Simulation summary

We ran r²SCAN on PtRh2Ru in I-4m2 (+1.5% uniaxial strain along [001]) and found that its lowest optical phonon at the zone centre (negative if imaginary) is 151.6 cm⁻¹.
When PtBaSO6 in P312 is calculated with r2SCAN+D3(BJ), the volume is 13.4 Å³ per atom.
When GaInSSe2 in R3m is calculated with rVV10 (remark: doubtful: the gap is so narrow that the bands may be inverted), the hole mass (harmonic mean over directions) is 0.512 m_e.
We ran PBEsol on Ga2B6N5P3 in P3m1 (remark: without LO-TO splitting) and found that its highest zone-center phonon is 1096 cm⁻¹.
We ran SG4 on ScK2F5 in P4/mmm and found that its volume is 19.3 Å³ per atom.
We ran r2SCAN+D3(BJ) on MoSTe in Cm (+3% uniaxial strain along [010], other dimensions held) and found that its lowest optical phonon at the zone centre (negative if imaginary) is 80.39 cm⁻¹.
When BiInCsH in P3m1 is calculated with PET-MAD-S 1.6 (machine-learned potential), the volume is 33.2 Å³ per atom.
We ran r2SCAN+rVV10 on Mo4STe7 in P3m1 (-3% uniaxial strain along [0001], other dimensions held) and found that its energy relative to the unstrained cell is 3.771 meV/atom and its uniaxial stress, positive in tension is -1.788 GPa.
When Zn2SnGeBi4 in I-4 is calculated with r2SCAN+D3(BJ), the density of states within about 0.2 eV of the Fermi level is 0.077 states/eV per atom.
When Al2Ga3N4P in Cm is calculated with PBEsol (remark: without LO-TO splitting), the highest zone-center phonon is 677 cm⁻¹.
When MgHg6Te7 in R3m is calculated with r²SCAN, the lattice constant a is 4.644 Å, the lattice constant c is 79.30 Å, the density is 7.134 g/cm³ and the mean distance to the nearest neighbour is 2.836 Å.
When AlGaZn2Zr2 in P-6m2 is calculated with HSE06, the lowest optical phonon at the zone centre (negative if imaginary) is 67.28 cm⁻¹.
When PbSn3S3Se in Pmmm is calculated with WC, the highest zone-centre vibration of the computed cell is 222.5 cm⁻¹.
We ran PET-OMAD-S (machine-learned potential) on TlYTe2 in R-3m and found that its volume is 32.9 Å³ per atom.
When IrRhPt10 in I4/mmm is calculated with PBEsol, the longitudinal speed of sound in a polycrystal is 4.442 km/s, the transverse speed of sound in a polycrystal is 2.051 km/s and the elastic Debye temperature is 280.1 K.
We ran HSE06 on RuIr2Ba in R3m and found that its density of states within about 0.2 eV of the Fermi level is 0.865 states/eV per atom and its mean Fermi velocity is 3.606 10⁵ m/s.
We ran PBEsol on Au2CuPt6La3 in C2/m and found that its formation energy is -0.67 eV per atom.
When Cs3LaSc2S6 in Cm is calculated with PBEsol, the shear modulus (Hill average) is 23.85 GPa, the Young's modulus (Hill average) is 60.85 GPa, the highest zone-centre vibration of the computed cell is 285.2 cm⁻¹, the energy of mixing from CsScS2 and CsLaS2 in the R3m structure is 17.96 meV/atom, the Poisson's ratio (Hill average) is 0.276 and the longitudinal speed of sound in a polycrystal is 4.286 km/s.
We ran PET-MAD-S 1.6 (machine-learned potential) on PdMo2Ti3 in P4/mmm and found that its shear modulus (Hill average) is 44.72 GPa, its Young's modulus (Hill average) is 122.4 GPa, its elastic constant C11 is 217.7 GPa, its elastic constant C12 is 137.3 GPa, its elastic constant C13 is 116.7 GPa and its elastic constant C33 is 220.8 GPa.
We ran HSE06 on Ba2SnPbO6 in Fm-3m (remark: doubtful) and found that its hole mass (harmonic mean over directions) is 0.557 m_e.
We ran r2SCAN+rVV10 on SnGe3Se3Te in Pm (-2.4% biaxial strain in the (001) plane) and found that its volume is 25.0 Å³ per atom.
When MnPt7 in Fm-3m is calculated with HSE06 (remark: not the ground state), the elastic constant C44 is 115.8 GPa, the largest spin moment on one atom is 4.419 μB, the Poisson's ratio (Hill average) is 0.335, the longitudinal speed of sound in a polycrystal is 4.357 km/s, the transverse speed of sound in a polycrystal is 2.171 km/s and the elastic Debye temperature is 293.2 K.
When MnCo in Cmmm is calculated with LDA (remark: not the ground state), the magnetic moment is 0.00 μB per atom.
We ran r²SCAN on MgV2O6 in C2/m (-3.6% uniaxial strain along [100]) (remark: doubtful: a label or description may not fit the structure that was computed) and found that its lowest optical phonon at the zone centre (negative if imaginary) is 112.7 cm⁻¹ and its mean electronic relative permittivity is 4.008.
When CoLaH6 in R-3m is calculated with r²SCAN, the volume is 8.4 Å³ per atom.
We ran HSE06 on Ag3CuTi2 in P-6m2 (+1.5% biaxial strain in the (11-20) plane, other dimensions held) and found that its theoretical band gap is 0.00 eV.
We ran HSEsol on Ag8TiZrSc2 in I4/mmm and found that its volume is 17.8 Å³ per atom.
When SnTiBa2Se6 in Fm-3m is calculated with HSE06 (remark: doubtful), the density of states within about 0.2 eV of the Fermi level is 0.265 states/eV per atom.
We ran optB88-vdW on CuHg5 in P4/mmm and found that its density of states within about 0.2 eV of the Fermi level is 0.332 states/eV per atom.
We ran r²SCAN on Mg2Cu6B in Fm-3m and found that its phonon-limited resistivity at 300 K is 26.6 μΩ cm.
We ran revTPSS on SnPb5Se3Te3 in P3m1 and found that its theoretical smallest direct gap is 0.446 eV.
When SrAgIn2Ge in I4mm is calculated with HSE06, the formation energy is -0.38 eV per atom.